First-principles data

We ran DFT (PBEsol) on Ga3AlAs4 (Cm) (+1.5% uniaxial strain along [001]) and found that its lattice parameter a is 13.26 Å, its cell parameter along the b axis is 7.998 Å, its unit-cell edge length c is 9.727 Å, its D_calc is 4.806 g/cm3, its mean distance to the closest neighbouring atom is 2.461 Å and its shortest Ga–neighbor distance in the first coordination shell is 2.461 Å. We ran HSE06@PBE on LaSbIn2O6 (#164) (at 1.5 GPa) and found that its calculated direct band gap is 3.430 eV. When GaIn2N3 (#164) is calculated with GFN1-xTB (tight binding), the mean atomic volume is 13.1 Å³/atom. When NbV (Cmmm) (+2.4% biaxial strain in the (010) plane, other dimensions held) is calculated with MACE-MPA-0 (machine-learned potential), the frequency of the lowest Γ-point optical mode (negative values denote imaginary frequencies) is 127.8 cm^-1. When ordered Si0.5Sn0.5 (#221) is calculated with DFT (PBE), the mean atomic volume is 21.5 Å³/atom. We ran GLLB-SC on ordered SnS1.5Se0.5 (#46) and found that its calculated VBM–CBM gap is 1.62 eV. We ran SevenNet-l3i5 (machine-learned potential) on Lu3In2P5 (C2/m) and found that its isotropic shear modulus μ (Hill approximation) is 30.59 GPa, its VRH-averaged elastic modulus E is 82.33 GPa, its polycrystalline Poisson's ratio ν (Hill average) is 0.346, its longitudinal sound velocity v_l (polycrystalline) is 4.270 km s⁻¹, its aggregate shear-wave velocity V_S is 2.073 km s⁻¹ and its Debye temperature (elastic) is 250.5 K. When Sn2CSi5 (#6) is calculated with GFN1-xTB (tight binding), the mean atomic volume is 20.3 Å³/atom. When Co3Ti3Si2Ge (#174) (+2% biaxial strain in the (0001) plane) is calculated with MS2, the total magnetic moment per atom is 0.38 Bohr magnetons per atom. When ZnSe2 (#194) is calculated with revPBE+D3(BJ), the mean atomic volume is 19.5 Å³/atom. We ran DFT (PBE) on a 2D slab of CdF2 (+2% biaxial strain in its plane) and found that its m_e* is 0.55 mₑ. We ran DFT (PBEsol) on In2KCSb (#99) and found that its formation enthalpy is 0.53 eV atom⁻¹. We ran DFT (PBE) on InGaPSb (Pmm2) (-1.2% biaxial strain in the (100) plane) and found that its strain energy E_s is 2.939 meV/atom and its mean in-plane normal stress in the tension-positive convention is -1.374 GPa. When CuBa (#221) is calculated with DFT-LDA, the density of states within about 0.2 eV of the Fermi energy is 0.983 states/eV per atom and the Fermi-surface average of v_F is 5.023 10⁵ m/s. When AlGa2Sb3 (P3m1) is calculated with GW (G₀W₀@PBE), the calculated VBM–CBM gap is 0.70 eV. We ran PET-OMAD-S (machine-learned potential) on InGa2P3 (P3m1) and found that its frequency of the lowest Γ-point optical mode (negative values denote imaginary frequencies) is 50.46 cm^-1.